Simulation summary

V(Ge)⁰ (site 3 of 8) in Sn₅Ge₈C (Cm) (42-atom cell, chemical potentials of the pure elements) was studied in PET-MAD-S 1.6 (machine-learned potential), where its energy of formation equals 1.2 eV.